1. the reaction SiBr* → Br* + Si* on Si-terminated ZrSi2(021) (axes c < a < b): rev-vdW-DF2 Si-Br bond length in the transition state (breaking bond) 2.69 Å, ν_imag of the transition state (magnitude, slab frozen) 42 cm^-1, total net Bader charge of the adsorbed species in the TS geometry -0.38 e, zero-point energy correction to the forward activation energy -0.02 eV